Simulation summary

Q: What does PBEsol on HSE06 geometries give for the mean line of the regular As atoms inside the InAs in a stack of In-terminated InAs(001)/Al₂O₃ heterostructure (remark: one small model of the interface)?
A: The site-to-site standard deviation of the initial-state As 3d binding energy shift is 0.03 eV.

Task: estimate the PBEsol on HSE06 geometries result for the mean line of the regular As atoms inside the AlAs in a stack of pseudomorphic AlAs on GaAs(001) (remark: one small model of the interface).
Answer: site-to-site standard deviation of the initial-state As 3d binding energy shift 0.00 eV